DFT results

Formula	Symmetry	Case	Functional	Remark	Surface energy [J/m²]
Ag$_4$SiSe$_4$(010) surface	Cm	8.8 Å thin film	r2SCAN	-	0.23
Pt7Ni4	P-1	(100) surface, 13.6 Å film	r2SCAN	doubtful	1.93
rutile WO2	P42/mnm	(101) surface, 4.7 Å film	r2SCAN	-	1.32
BaAuO2	P63/mmc	(11-20) surface, 6.3 Å film	MACE-MPA-0 (machine-learned potential)	-	0.41
CaHf2Ir2	I4/mmm	(100) surface, 4.4 Å film	r2SCAN	-	1.56
Ta3W2Mo	P2/m	(100) surface, 5.6 Å film	vdW-DF3-opt2	doubtful: it includes the strain energy of another functional's geometry	3.43
CsMgBr3	P63/mmc	(10-10) surface, 13.1 Å film	r2SCAN	-	0.11
Ti$_3$TaRu$_4$(110) surface	P4/mmm	10.9 Å thin film	PBEsol	-	2.70